r²SCAN+rVV10 predicts that triclinic Si18S35 [P1, triclinic] has a modulus of rigidity (G) of 23 GPa and a Young's modulus E of 56 GPa.

r²SCAN+rVV10 predicts that tetragonal KThMg2P2N [P4/nmm, tetragonal] has a total magnetic moment per atom of 0.00 μB/atom.

hybrid DFT (HSE06) predicts that Ga7BN8 [Pmm2] (no spin) has a formation energy from the elements of -0.51 eV/atom.

RPA on RPBE's orbitals, for r²SCAN's lowest face predicts that tetragonal zinc germanium dinitride [P-4m2, tetragonal] has a γ_RPA of 2.01 J m⁻².

RPA, on RPBE's structures predicts that the (112) surface of Mn3Al [I4/mmm] (sites: 1) has an E_ads(N) from the RPA of -0.20 eV.

DFT (r2SCAN) gives the H_i defect in rock-salt scandium(III) nitride [Fm-3m, cubic] (remark: may include the filling of a band) a binding energy (BE) of one additional H atom of -1.06 eV.

DD-RSH-CAM with spin-orbit coupling predicts that Be3CdPo4 [I-42m] has a calculated smallest vertical gap relative to the band gap Eg, both from DD-RSH-CAM of 0.00 eV.

r²SCAN+rVV10 gives monoclinic Rb2NaRuBr6 [C2/m, monoclinic] a calculated energy gap of 0.63 eV.